First-principles data

When electron carriers in Ba2 N3 V1 [Cmce, no. 64] is calculated with r2SCAN + spin-orbit coupling, the maximum PF/τ at 300 K is 6.3 ×10¹⁰ W/(m K² s), the maximum PF/τ at 600 K is 17 ×10¹⁰ W/(m K² s) and the maximum PF/τ at 900 K is 26 ×10¹⁰ W/(m K² s).